Simulation summary

With r2SCAN, we obtain for tetragonal Bi$_{2}$RuTiO$_{6}$ in No. 123 a net spin moment of 0.05 μ_B/atom.
Calculations on rhombohedral WMoS$_{4}$ in No. 160 (-1.5% uniaxial strain along [1-100]) with PBE+D3(BJ) yield an elastic strain energy of 2.942 meV atom⁻¹ and a σ (uniaxial, tension positive) of -3.537 GPa.
Calculations on trigonal TiSn$_{2}$S$_{2}$Se$_{4}$ in No. 156 (+1% uniaxial strain along [11-20]) with CHGNet 0.3.0+D3(BJ) (machine-learned potential) yield a volume of 22.3 Å3/atom.
With LDA, we obtain for rhombohedral LaY$_{4}$As$_{5}$ in No. 166 a density of states N(E) averaged over approximately E$_{F}$ ± 0.2 eV of 0.130 states/eV per atom.
With PET-OMat-S (machine-learned potential), we obtain for tetragonal TlGaBi$_{2}$ in No. 123 (+0.8% uniaxial strain along [100]) a volume of 29.6 Å3/atom.
With LDA (VWN), we obtain for hcp palladium (started as hcp) (remark: doubtful: it includes the strain energy of another functional's geometry) a total energy with respect to the face-centered cubic phase of 35.57 meV atom⁻¹.
With optB86b-vdW, we obtain for tetragonal HfZrSe$_{4}$ in No. 115 a volume of 23.7 Å3/atom.
Calculations on Ag3Cu3Sn2 in R3m with PBEsol yield a density of states N(E) averaged over approximately E$_{F}$ ± 0.2 eV of 0.228 states/eV per atom.